Crystal & Symmetry & Functional & Lowest optical phonon frequency at Γ (imaginary shown as negative) [cm⁻¹] \\
\hline
rhombohedral Hf2TaC2 & R-3m, no. 166 & PET-OMAD-S (machine-learned potential) & 107.3 \\